Simulation summary

| Compound | Method | Remark | Result |
|---|---|---|---|
| dissociation of adsorbed SiCl2CH3 into SiClCH3* and Cl* on Si-terminated NiSi2(111) | rev-vdW-DF2 | - | stretched Si-Cl bond length in the TS geometry (bond breaking) 2.32 Å; imaginary frequency of the transition state (magnitude, rigid slab) 85 cm-1; net charge on the adsorbate at the saddle point (Bader partitioning) -0.16 e; zero-point energy contribution to the forward activation barrier -0.02 eV |
| dissociation of adsorbed SiCl2F2 into SiClF2* and Cl* on Si-terminated TaSi2(10-12) | rev-vdW-DF2 | - | stretched Si-Cl bond length in the TS geometry (bond breaking) 2.20 Å; imaginary frequency of the transition state (magnitude, rigid slab) 93 cm-1; net charge on the adsorbate at the saddle point (Bader partitioning) -0.31 e; zero-point energy contribution to the forward activation barrier -0.03 eV |
| Cl-transfer step from adsorbed SiCl3CH3 to the Ru(0001) surface, SiCl3CH3* → SiCl2CH3* + Cl* | rev-vdW-DF2 | - | stretched Si-Cl bond length in the TS geometry (bond breaking) 2.16 Å; imaginary frequency of the transition state (magnitude, rigid slab) 102 cm-1; net charge on the adsorbate at the saddle point (Bader partitioning) -0.09 e; zero-point energy contribution to the forward activation barrier -0.02 eV |
| RuSi(110) (CsCl type, Ru/Si-terminated): cyclo[C(CH2CH3)(SiCl3)CHCHCHCH]* → cyclo[C(CH2CH3)(SiCl2)CHCHCHCH]* + Cl* | rev-vdW-DF2 | - | stretched Si-Cl bond length in the TS geometry (bond breaking) 2.15 Å; imaginary frequency of the transition state (magnitude, rigid slab) 79 cm-1; net charge on the adsorbate at the saddle point (Bader partitioning) -0.47 e; zero-point energy contribution to the forward activation barrier 0.01 eV |
| the reaction SiCl2CH3* → SiClCH3* + Cl* on Cu(111) | rev-vdW-DF2 | - | stretched Si-Cl bond length in the TS geometry (bond breaking) 2.84 Å; imaginary frequency of the transition state (magnitude, rigid slab) 49 cm-1; net charge on the adsorbate at the saddle point (Bader partitioning) -0.25 e; zero-point energy contribution to the forward activation barrier -0.03 eV |
| dissociation of adsorbed SiCl2OCH(CH3)2 into adsorbed SiClOCH(CH3)2 and adsorbed Cl on the Si-terminated (021) surface of C49-TiSi2 (indexed with a < c < b) | rev-vdW-DF2 | the barrier may be too low, as DFT didn't follow the whole path | stretched Si-Cl bond length in the TS geometry (bond breaking) 2.62 Å; imaginary frequency of the transition state (magnitude, rigid slab) 114 cm-1; net charge on the adsorbate at the saddle point (Bader partitioning) -0.89 e; zero-point energy contribution to the forward activation barrier -0.05 eV |
| dissociation of adsorbed SiClF2 into SiF2* and Cl* on Si-terminated NbSi2(10-12) | rev-vdW-DF2 | - | stretched Si-Cl bond length in the TS geometry (bond breaking) 2.45 Å; imaginary frequency of the transition state (magnitude, rigid slab) 57 cm-1; net charge on the adsorbate at the saddle point (Bader partitioning) -0.64 e; zero-point energy contribution to the forward activation barrier -0.01 eV |
| *SiClOH → *SiOH + *Cl on t-WSi2(112) (tetragonal phase, Si-terminated) | rev-vdW-DF2 | - | stretched Si-Cl bond length in the TS geometry (bond breaking) 2.31 Å; imaginary frequency of the transition state (magnitude, rigid slab) 72 cm-1; net charge on the adsorbate at the saddle point (Bader partitioning) -0.26 e; zero-point energy contribution to the forward activation barrier -0.03 eV |
| Cl elimination from cyclo[CH(SiCl3)CHCHCHCH]* to give cyclo[CH(SiCl2)CHCHCHCH]* + Cl* on the Si-terminated (011) face of RhSi in the MnP structure (b < a < c) | rev-vdW-DF2 | - | stretched Si-Cl bond length in the TS geometry (bond breaking) 2.95 Å; imaginary frequency of the transition state (magnitude, rigid slab) 80 cm-1; net charge on the adsorbate at the saddle point (Bader partitioning) -1.59 e; zero-point energy contribution to the forward activation barrier -0.06 eV |
| cyclo[C(CH2CH3)(SiCl2)CHCHCHCH]* → cyclo[C(CH2CH3)(SiCl)CHCHCHCH]* + Cl* on the Si-terminated (111) surface of CoSi2 | rev-vdW-DF2 | - | stretched Si-Cl bond length in the TS geometry (bond breaking) 2.82 Å; imaginary frequency of the transition state (magnitude, rigid slab) 77 cm-1; net charge on the adsorbate at the saddle point (Bader partitioning) -1.41 e; zero-point energy contribution to the forward activation barrier 0.00 eV |
| SiClCH3(ads) → SiCH3(ads) + Cl(ads) on Ni-terminated δ-Ni2Si(100) (axes b < a < c) | rev-vdW-DF2 | - | stretched Si-Cl bond length in the TS geometry (bond breaking) 2.77 Å; imaginary frequency of the transition state (magnitude, rigid slab) 60 cm-1; net charge on the adsorbate at the saddle point (Bader partitioning) 0.09 e; zero-point energy contribution to the forward activation barrier -0.02 eV |
| the reaction SiCl4* → SiCl3* + Cl* on Si-terminated PtSi(011) (axes b < a < c) | rev-vdW-DF2 | - | stretched Si-Cl bond length in the TS geometry (bond breaking) 2.13 Å; imaginary frequency of the transition state (magnitude, rigid slab) 56 cm-1; net charge on the adsorbate at the saddle point (Bader partitioning) -0.28 e; zero-point energy contribution to the forward activation barrier -0.03 eV |
| the reaction SiCl2OH* → SiClOH* + Cl* on Si-terminated tetragonal MoSi2(112) | rev-vdW-DF2 | the saddle has no imaginary mode on a rigid slab | stretched Si-Cl bond length in the TS geometry (bond breaking) 2.63 Å; net charge on the adsorbate at the saddle point (Bader partitioning) -0.62 e; zero-point energy contribution to the forward activation barrier -0.02 eV |
| elementary step SiCl2CH2CHCH2* → SiClCH2CHCH2* + Cl* at the Ni/Si-terminated (111) surface of NiSi | rev-vdW-DF2 | - | stretched Si-Cl bond length in the TS geometry (bond breaking) 2.81 Å; imaginary frequency of the transition state (magnitude, rigid slab) 81 cm-1; net charge on the adsorbate at the saddle point (Bader partitioning) -1.41 e; zero-point energy contribution to the forward activation barrier -0.02 eV |
| dissociation of adsorbed SiCl3F into SiCl2F* and Cl* on Si-terminated Mo3Si(110) | rev-vdW-DF2 | DFT didn't follow the whole path | stretched Si-Cl bond length in the TS geometry (bond breaking) 2.11 Å; imaginary frequency of the transition state (magnitude, rigid slab) 97 cm-1; net charge on the adsorbate at the saddle point (Bader partitioning) -0.21 e; zero-point energy contribution to the forward activation barrier -0.02 eV |
| TiSi(210) surface reaction Si2Cl6* → SiCl2SiCl3* + Cl* (Si-terminated slab, cell edges b < c < a) | rev-vdW-DF2 | DFT didn't follow the whole path; the saddle is mainly another motion than the bond's breaking | stretched Si-Cl bond length in the TS geometry (bond breaking) 2.29 Å; imaginary frequency of the transition state (magnitude, rigid slab) 28 cm-1; net charge on the adsorbate at the saddle point (Bader partitioning) -0.75 e; zero-point energy contribution to the forward activation barrier -0.03 eV |
| reaction SiClCH3* → SiCH3* + Cl* on Si-terminated ZrSi2(021) (axes c < a < b) | rev-vdW-DF2 | - | stretched Si-Cl bond length in the TS geometry (bond breaking) 2.66 Å; imaginary frequency of the transition state (magnitude, rigid slab) 132 cm-1; net charge on the adsorbate at the saddle point (Bader partitioning) -0.55 e; zero-point energy contribution to the forward activation barrier -0.02 eV |
| the reaction SiCl3N(CH3)2* → SiCl2N(CH3)2* + Cl* on Co/Si-terminated CoSi(100) | rev-vdW-DF2 | DFT didn't follow the whole path | stretched Si-Cl bond length in the TS geometry (bond breaking) 2.16 Å; imaginary frequency of the transition state (magnitude, rigid slab) 96 cm-1; net charge on the adsorbate at the saddle point (Bader partitioning) -0.10 e; zero-point energy contribution to the forward activation barrier 0.02 eV |
| dissociation of adsorbed SiCl3 into SiCl2* and Cl* on Si-terminated Mo5Si3(110) | rev-vdW-DF2 | - | stretched Si-Cl bond length in the TS geometry (bond breaking) 2.43 Å; imaginary frequency of the transition state (magnitude, rigid slab) 12 cm-1; net charge on the adsorbate at the saddle point (Bader partitioning) -0.55 e; zero-point energy contribution to the forward activation barrier -0.02 eV |
| HfSi(210) surface reaction SiHCl3* → SiHCl2* + Cl* (Si-terminated slab, cell edges b < c < a) | rev-vdW-DF2 | the barrier may be too low, as DFT didn't follow the whole path; it probably has a faster way to split | stretched Si-Cl bond length in the TS geometry (bond breaking) 2.90 Å; imaginary frequency of the transition state (magnitude, rigid slab) 33 cm-1; net charge on the adsorbate at the saddle point (Bader partitioning) -1.18 e; zero-point energy contribution to the forward activation barrier 0.01 eV |
| Cl-transfer step from adsorbed SiCl(CH3)3 to the Mo(110) surface, SiCl(CH3)3* → Si(CH3)3* + Cl* | rev-vdW-DF2 | - | stretched Si-Cl bond length in the TS geometry (bond breaking) 2.46 Å; imaginary frequency of the transition state (magnitude, rigid slab) 133 cm-1; net charge on the adsorbate at the saddle point (Bader partitioning) -0.24 e; zero-point energy contribution to the forward activation barrier -0.01 eV |
| step c-[C(CH2CH3)(SiCl3)CHCHCHCH](ad) → c-[C(CH2CH3)(SiCl2)CHCHCHCH](ad) + Cl(ad) on the Si-terminated (011) facet of IrSi (b < a < c) | rev-vdW-DF2 | - | stretched Si-Cl bond length in the TS geometry (bond breaking) 3.01 Å; imaginary frequency of the transition state (magnitude, rigid slab) 68 cm-1; net charge on the adsorbate at the saddle point (Bader partitioning) -1.67 e; zero-point energy contribution to the forward activation barrier -0.06 eV |
| Cl-transfer step from adsorbed SiH2Cl to the Ni(111) surface, SiH2Cl* → SiH2* + Cl* | rev-vdW-DF2 | - | stretched Si-Cl bond length in the TS geometry (bond breaking) 2.42 Å; imaginary frequency of the transition state (magnitude, rigid slab) 89 cm-1; net charge on the adsorbate at the saddle point (Bader partitioning) 0.04 e; zero-point energy contribution to the forward activation barrier 0.03 eV |